{"compound": "NiV", "space_group": "Pnma, orthorhombic", "method": "r2SCAN", "unit-cell parameter a [Å]": 9.550, "b-axis lattice constant [Å]": 3.938, "cell length c [Å]": 5.000}
{"compound": "TcKCl6", "space_group": "R-3m, rhombohedral", "method": "r2SCAN", "unit-cell parameter a [Å]": 9.258, "cell length c [Å]": 8.391, "D_calc [g/cc]": 2.797, "mean nearest-neighbour distance [Å]": 2.445, "K–neighbour distance averaged over the 12 closest atoms [Å]": 3.445}
{"compound": "Mo2VTiN4", "space_group": "P3m1, trigonal", "method": "r2SCAN", "unit-cell parameter a [Å]": 2.834, "cell length c [Å]": 11.01}
{"compound": "A15 AuTi3", "system": "Rh replacing Au, 1/8 substitution", "method": "r2SCAN", "unit-cell parameter a [Å]": 5.078, "average distance from the impurity site to the 12 nearest atoms [Å]": 2.802, "change in cell volume per atom [%]": -0.540}